Calculated properties

formula & space group & system & method & remark & result \\
\hline
CrTeBr & P3m1, #156 & - & r²SCAN+rVV10 & - & nearest-neighbour bond length d(Cr–Br) 2.65 angstrom; nearest-neighbour bond length d(Cr–Te) 2.68 angstrom \\
Ca2ScSbO6 & P21/c & (010) surface, ending in 2 O over Ca, from the bulk band edges & DFT-HSE06 & - & conduction band minimum below the vacuum level 2.1 eV \\
Al$_{4}$SiO$_{8}$ & C2/m, #12 & point defect $\mathrm{P_{Si}}$ & DD-RSH-CAM & - & (1+/0) charge transition level above the VBM 6.41 eV; (1+/0) charge transition level below the CBM 2.49 eV; (0/1-) charge transition level above the VBM 6.63 eV; (0/1-) charge transition level below the CBM 2.27 eV \\
Pt7Cu & Fm-3m & (110) surface, ending in half a plane of Pt over Pt3Cu & DFT-r2SCAN & - & azimuthally averaged tensile surface stress 2.9 N/m \\
θ-Al$_{2}$O$_{3}$ & C2/m, #12 & $\mathrm{Hf_{i}}$ diffusion, charge state +2 & DFT-r2SCAN & r2SCAN's barrier changed by +0.30 eV from the smaller supercell to the larger, so it may not be converged in the cell's size & migration barrier along [0 1 0] 2.64 eV; upper limit on E$_{mig}$ for 3D diffusion 2.71 eV \\
ordered ZnTe$_{0.25}$Se$_{0.75}$ & P$\bar{4}$3m, #215 & point defect $\mathrm{N_{Te}}$ & DFT-HSE06 & - & (0/1-) charge transition level above the VBM 0.10 eV; (0/1-) charge transition level below the CBM 2.03 eV \\
Y8CuAl3 & P63mc & (0001) surface, ending in half a plane of Y over 3 Y and 3 Al and, on the other side, ending in half a plane of Y over Y & DFT-r2SCAN & - & avg. surface energy γ$_{s}$ 1.24 J m-2; isotropic part of the mean tensile surface stress 1.1 N/m \\
orthorhombic CaH$_{2}$ & - & point defect $\mathrm{Ag_{Ca}}$, optimal growth conditions for forming the defect & r²SCAN with HSE06 band edges & further charges may be stable & defect formation enthalpy with the Fermi energy at midgap 3.39 eV \\
Ca2AgBiS4 & Fmm2 & interstitial H, in the growth that favours it most & r²SCAN with HSE06 band edges & - & defect formation energy at the valence band maximum (q = +1) 0.44 eV; defect formation energy at the valence band maximum (q = 0) 1.75 eV; defect formation energy at the valence band maximum (q = -1) 3.08 eV \\
SrAg$_{2}$SnSe$_{3}$S(1$\bar{1}$1) surface & P1, #1 & top layer SeS, then SrAg$_{2}$Sn, from the bulk band edges & DFT-HSE06 & - & ionization potential 5.2 eV \\
Cs$_{3}$Y(PO$_{4}$)$_{2}$ & P2$_{1}$, #4 & point defect $\mathrm{V_{Cs}}$, at (0.01, 0, 0.3) on Wyckoff site 2a, growth optimized to form this defect & r²SCAN with HSE06 band edges & further charges may be stable & defect formation enthalpy with the Fermi energy at midgap -0.15 eV \\
NaPr(SeO$_{4}$)$_{2}$ & P$\bar{1}$, #2 & point defect $\mathrm{F_{O}}$, 2i position, fractional coordinates 0.44, 0.41, 0.18 & r²SCAN with HSE06 band edges & - & number of unpaired electrons in the +1 charge state 0.00; number of unpaired electrons in the 0 charge state 1; number of unpaired electrons in the -1 charge state 0.00 \\